Computed values

DFT-r2SCAN run on AgBSe2 (space group I-42d, no. 122), (102) surface finished: E_surf = 0.27 J m⁻²
DFT-r2SCAN run on titanium copper oxide Ti3Cu2O (space group P4_132, no. 213), (100) surface finished: E_surf = 2.08 J m⁻²